Computed values

SevenNet-l3i5 (machine-learned potential) predicts that Zn$_6$CuPtBa$_2$ (Fm$\bar{3}$m, #225) (remark: without LO-TO splitting) has a highest-frequency Γ mode without LO–TO splitting of 293 cm-1.
DFT (r2SCAN) gives GaCdCuIr (I$\bar{4}$m2, #119) a cell volume per atom of 14.9 Å^3/atom.
DFT (PBEsol) predicts that Hg$_4$SnS$_2$Te$_3$ (I4mm, #107) has a cell volume per atom of 25.6 Å^3/atom.
SevenNet-0 (machine-learned potential) gives Zn$_2$CdMgTeSe$_3$ (Pm, #6) a cell volume per atom of 27.5 Å^3/atom.
hybrid DFT (HSE06) predicts that Al$_2$Ag$_5$ (I4/mmm, #139) (pressurized to 7.5 GPa) has a near-Fermi-level density of states (DOS, window half-width ≈ 0.2 eV) of 0.199 states/eV per atom.
PBEsol+DMFT gives PdCr$_2$Te$_6$ (P$\bar{3}$1m, #162) (-0.5% [11$\bar{2}$0] uniaxial strain) a highest long-lived on-site d-electron moment in the paramagnetic (PM) phase of 3.124 μ_B and a largest instantaneous d-electron local moment of 3.384 μ_B.
HSE12s gives Hg$_3$MgSe$_4$ (Pc, #7) a theoretical VBM–CBM gap of 0.71 eV.
PBEsol+DMFT gives Ir$_2$Ru$_4$Nb$_3$Hf$_3$ (P4/mmm, #123) a highest long-lived on-site d-electron moment in the paramagnetic (PM) phase of 0.173 μ_B, a largest instantaneous d-electron local moment of 1.729 μ_B and a quasiparticle mass renormalization of 1.148.